compound	space group	system	theory	remark	result
IrSi (iridium silicide)	Pnma	freestanding 1.25 nm (101) film, atomic layers: 18, termination: Ir on Si (both surfaces), as-cut outer layer spacing: 0.21 Å	RPBE on rescaled r2SCAN geometries	this method missed its lab check on elements' work functions	work function 4.50 eV
tetragonal P42/nmc ZrO2 with Sr substituting 6.25% of the cation sites and charge-compensating vacancies on 3.12% of the O sites	-	polar-phase (111) in-plane lattice, ε_∥ = -2%, this phase in its lowest-energy epitaxial orientation, single quasirandom Zr30Sr2O62 supercell	r2SCAN+rVV10	-	mean bond length at Sr sites 2.453 angstrom; mean bond length at O sites 2.156 angstrom
amorphous indium gallium zinc oxide with an atomic ratio of In:Ga:Zn = 4:1:1	-	O atom (neighbours In at 2.19 Å (which has 5 O), In at 2.25 Å (5 O), In at 2.29 Å (5 O), In at 2.32 Å (6 O); 1.68 Å from the defect) at an O vacancy (charge +2; the missing O was bonded to 4 In; nearest metals In at 2.0 Å, In at 2.3 Å, In at 2.5 Å, In at 2.6 Å and In at 3.1 Å), broadened by 1 eV, energy scale aligned to the experimental peak of ZnO	LAK with a full core hole on r2SCAN geometries	not checked against measurements; a learned potential made the glass; includes a lasting rearrangement of the glass	O K-edge absorption intensity at the top of peak 1 of 3 (as a cross section) 1.20 Mb; maximum cross-section σ_max of O K-edge absorption peak 2 of 3 0.66 Mb; O K-edge XAS peak height (absolute cross section, 3rd of 3 peaks) 0.44 Mb
amorphous Ga-Zn-O (Ga:Zn = 5:1) containing one interstitial O2 molecule	-	q = 0, molecular O2 (S = 1), no metal–O bonds	r2SCAN meta-GGA	a learned potential made the glass	internuclear separation of the bonded O–O pair 1.210 angstrom; highest harmonic wavenumber of the defect with the host atoms frozen 1539 cm⁻¹; mean atoms-in-molecules (AIM) charge of that oxygen -0.07 e